Formula & Symmetry & Case & Method & Remark & Result \\
\hline
Sc2SSeTe & P21/m & - & LDA & - & hole effective mass m$_{h}$* harmonically averaged over directions 0.326 m0 \\
ordered MgSiP$_{1.5}$As$_{0.5}$ & C2, monoclinic & - & r²SCAN & - & compression modulus 76 GPa \\
Ta$_{2}$WSiC$_{4}$ & P3m1, trigonal & (0001) biaxial strain, ε = +1.6% & MACE-MPA-0 (machine-learned potential) & - & lowest Γ-point phonon frequency excluding acoustic modes (imaginary reported as negative) 53.46 1/cm \\
In3AlN3Sb & P3m1 & - & HISS & - & elastic constant C$_{33}$ 185.7 GPa; elastic constant C$_{44}$ 37.74 GPa; Voigt-Reuss-Hill Poisson ratio ν$_{VRH}$ 0.337; polycrystalline longitudinal elastic wave velocity v$_{l}$ 5.152 km/s; transverse elastic wave velocity in the polycrystal 2.552 km/s; elastic Debye temperature θ$_{D}$ 327.0 K \\
CaCu$_{2}$Sn & R$\bar{3}$m, rhombohedral & - & HSE06 & - & calculated bandgap 0.00 eV \\
LaRh$_{2}$Zn$_{2}$B & P4/mmm, tetragonal & - & PBEsol & - & formation energy per atom -0.56 eV atom⁻¹ \\
VAu & P4/nmm, tetragonal & - & LDA (VWN) & - & near-Fermi-level density of states (DOS, window half-width ≈ 0.2 eV) 1.349 states/eV per atom; average Fermi velocity 2.075 10⁵ m/s; DOS spin polarization near E$_{F}$ 5.71 %; maximum local spin moment 0.264 μ_B \\
ordered Ba$_{0.5}$Sr$_{0.5}$ & P$\bar{6}$m2, hexagonal & - & BLYP & - & near-Fermi-level density of states (DOS, window half-width ≈ 0.2 eV) 1.246 states/eV per atom; average Fermi velocity 2.204 10⁵ m/s; unscreened plasma energy averaged over polarisation directions 1.746 eV; intraband plasma energy for polarisation parallel to the basal plane 1.761 eV; Drude plasma frequency for light polarized along c 1.714 eV; product of resistivity and electron mean free path, averaged over directions 39.73 10⁻¹⁶ Ω m² \\
NaAgCdGeSe$_{4}$ & I$\bar{4}$, tetragonal & - & PBEsol & - & average volume per atom 26.8 Å^3/atom \\
CuBi$_{2}$CrO$_{6}$ & C2/m, monoclinic & - & HISS & - & average volume per atom 11.9 Å^3/atom \\
HfNb$_{2}$Al & P4/mmm, tetragonal & - & HSE06 & without LO-TO splitting & top zone-centre optical mode 321 1/cm \\
cubic perovskite CsHgF3 & Pm-3m & -1.2% biaxial strain in the (111) plane & PBEsol & - & ΔE vs. the undeformed cell 1.259 meV per atom; average in-plane stress (σ$_{xx}$ + σ$_{yy}$)/2 (tensile > 0) -0.703 GPa \\